DFT results

Compound & Space group & Case & Method & Remark & Total energy with respect to the I-4-ordered phase [meV atom⁻¹] \\
\hline
BeHgPbSe4 & Aem2 & - & r²SCAN & - & 31.32 \\
SnGeSi6 & P1 & - & r²SCAN & - & -1.750 \\
BeAg2SiS4 & C2 & ordered C2 structure & PBEsol & - & 91.14 \\
AgAuGa2Se4 & Fmm2 & - & r²SCAN & - & 31.33 \\
MgBeSnPbP4 & Aem2 & - & PBEsol & - & 18.94 \\
Cd2SnSiAs4 & Ama2 & - & r²SCAN0 & doubtful: it includes the strain energy of another functional's geometry & 46.16 \\
CdHgZn2S4 & Aem2 & - & HSE06 & - & 3.621 \\
Ag2CuNTe4 & I-42m & - & LDA & doubtful: it includes the strain energy of another functional's geometry & 48.55 \\